| Crystal | Symmetry | Method | Im ε_inter at ħω = 0.5 eV | Im ε_inter at ħω = 0.75 eV | Im ε_inter at ħω = 1 eV | Im ε_inter at ħω = 1.25 eV | Im ε_inter at ħω = 1.5 eV | Im ε_inter at ħω = 2 eV |
|---|---|---|---|---|---|---|---|---|
| BCRu2Y | Cmcm, No. 63 | r2SCAN | 63 | 39 | 33 | 27 | 29 | 23 |
| La3Rh8Y | R3m, No. 160 | r2SCAN | 70 | 64 | 56 | 48 | 44 | 26 |